demicheleite-(Cl) (BiSCl) [Pnma], neutral sulfur-on-chlorine antisite defect, 24-atom cell | PBE+D3(BJ) | average outward breathing displacement of the defect's nearest neighbours: -0.039 Å | largest displacement of a host atom: 0.068 Å
ordered Sn0.125Ge0.875 [P3m1], neutral tin vacancy, 32-atom cell | PBEsol | average outward breathing displacement of the defect's nearest neighbours: -0.543 Å | largest displacement of a host atom: 0.637 Å
CdMg4S5 [Cm], neutral S vacancy (site 4 of 5), 30-atom cell | r2SCAN | average outward breathing displacement of the defect's nearest neighbours: -0.256 Å | largest displacement of a host atom: 0.799 Å
SnSi5Ge6 [Cm], neutral silicon vacancy (site 2 of 5), 36-atom cell | PBE | average outward breathing displacement of the defect's nearest neighbours: -0.108 Å | largest displacement of a host atom: 0.263 Å
HfTiN [Cmmm], neutral nitrogen vacancy (next to 2 Hf and 4 Ti), 24-atom cell | PBEsol | average outward breathing displacement of the defect's nearest neighbours: 0.043 Å | largest displacement of a host atom: 0.093 Å
Li3Sb [Pm-3m], neutral lithium-on-antimony antisite defect, 32-atom cell | r2SCAN | average outward breathing displacement of the defect's nearest neighbours: 0.361 Å | largest displacement of a host atom: 0.482 Å
HgZn7S6Se2 [Cm], neutral zinc vacancy (site 5 of 7), 32-atom cell | PBE | average outward breathing displacement of the defect's nearest neighbours: -0.068 Å | largest displacement of a host atom: 0.174 Å
ordered GaTe0.5Se0.5 [P3m1], neutral selenium vacancy (site 3 of 4), 48-atom cell | PBE+D3(BJ) | average outward breathing displacement of the defect's nearest neighbours: -0.246 Å | largest displacement of a host atom: 0.495 Å
HfTiMo2Si4 [C2/m], neutral titanium-on-molybdenum antisite defect, 32-atom cell | r2SCAN | average outward breathing displacement of the defect's nearest neighbours: 0.022 Å | largest displacement of a host atom: 0.084 Å
HfTi2N3 [P-3m1], neutral hafnium-on-titanium antisite defect, 24-atom cell | r2SCAN | average outward breathing displacement of the defect's nearest neighbours: 0.025 Å | largest displacement of a host atom: 0.053 Å
Na4AuCuP2 [C2/m], neutral Au-on-P antisite, 32-atom cell | PBE | average outward breathing displacement of the defect's nearest neighbours: 0.122 Å | largest displacement of a host atom: 0.248 Å
WMo2ReS8 [Pmm2], neutral sulfur vacancy (next to 1 Mo and 2 Re), 24-atom cell | r2SCAN+D3(BJ) | average outward breathing displacement of the defect's nearest neighbours: -0.041 Å | largest displacement of a host atom: 0.149 Å
MgCdZnO3 [Cm], neutral oxygen vacancy (next to 2 Cd, 1 Mg and 1 Zn), 36-atom cell | r2SCAN | average outward breathing displacement of the defect's nearest neighbours: -0.123 Å | largest displacement of a host atom: 0.356 Å
ordered Hf0.5Zr0.5N [P-6m2], neutral zirconium vacancy, 36-atom cell | r2SCAN | average outward breathing displacement of the defect's nearest neighbours: 0.099 Å | largest displacement of a host atom: 0.101 Å
K2Sn2O3 [I2_13], neutral potassium vacancy, 28-atom cell | PBEsol | average outward breathing displacement of the defect's nearest neighbours: 0.150 Å | largest displacement of a host atom: 0.207 Å
InGaAl4N6 [Cm], neutral aluminum vacancy (site 3 of 4), 24-atom cell | r2SCAN | average outward breathing displacement of the defect's nearest neighbours: 0.199 Å | largest displacement of a host atom: 0.228 Å